Computed values

r2SCAN predicts that orthorhombic Pt$_3$Zn$_7$ (Imm2) has a volumetric mass density of 9.89 g/cm^3, an energy above the convex hull of competing phases of 89 meV/atom, a cohesion energy of 3.13 eV atom⁻¹ and an electronic DOS g(E$_F$) of 0.14 per eV per atom.